{"formula": "MgZnO2", "sg": "P4/mmm", "case": "(1,1) superlattice", "xc": "DFT (PBEsol)", "remark": "doubtful: two programs disagree under PBEsol", "lattice thermal conductivity along the c axis at 300 K [W/(m K)]": 17.76}
{"formula": "Na2BaSrBi2", "sg": "P-4m2", "xc": "hybrid DFT (HSE06)", "mean electron mass [m_e]": 0.15}
{"formula": "SrCa3Ag6In2", "sg": "Pm", "xc": "GAM", "volume [Å³/atom]": 27.5}
{"formula": "TaNb2Si2", "sg": "P4/mbm", "xc": "AM05", "density of states within about 0.2 eV of the Fermi level [states/eV per atom]": 0.617}
{"formula": "TiNbRu6", "sg": "P4/mmm", "xc": "DFT (LDA)", "remark": "doubtful: it includes the strain energy of another functional's geometry", "energy of formation [eV/atom]": -0.15}
{"formula": "CoPt5Ni2", "sg": "I4/mmm", "xc": "N12", "net moment [μB/atom]": 0.55}
{"formula": "Sc2Pd3Sn2", "sg": "R3m", "xc": "DFT (r2SCAN)", "density [g/cm³]": 7.995, "mean distance to the nearest neighbour [Å]": 2.755, "lattice constant a [Å]": 4.567, "lattice constant c [Å]": 22.30, "mean distance from the Sc site to its first shell of neighbours [Å]": 3.019}
{"formula": "SrIn2O4", "sg": "P2_1/m", "xc": "DFT (PBEsol)", "energy of formation [eV/atom]": -1.99}
{"formula": "Sc2AgC", "sg": "R-3m", "xc": "mBEEF", "volume [Å³/atom]": 17.4}
{"formula": "Na3Br2Cl", "sg": "Cmcm", "xc": "DFT (LDA)", "mean electron mass [m_e]": 0.32}
{"formula": "Y2CdCu", "sg": "P4/mmm", "xc": "DFT (r2SCAN)", "resistivity times mean free path, ρλ (in the basal plane) [10⁻¹⁶ Ω m²]": 16.22, "resistivity times mean free path, ρλ (along c) [10⁻¹⁶ Ω m²]": 13.04}
{"formula": "CaInGe", "sg": "P3m1", "case": "on the lattice of BaInGe", "xc": "hybrid DFT (HSE06)", "computed band gap [eV]": 0.00}
{"formula": "AlRhF6", "sg": "R-3", "case": "uniaxially strained by +1.5% along [1-100]", "xc": "DFT (LDA)", "computed band gap [eV]": 1.65}
{"formula": "Ta3Zr3CN2", "sg": "P3m1", "xc": "HSE12+SOC", "computed band gap [eV]": 0.00}
{"formula": "CoNiAl2", "sg": "P4/mmm", "xc": "hybrid DFT (HSE06)", "lowest optical phonon at the zone centre (negative if imaginary) [cm⁻¹]": 177.3}
{"formula": "Ti2N", "sg": "P-3m1", "xc": "DFT (PBEsol)", "remark": "without LO-TO splitting", "top optical phonon [cm-1]": 593}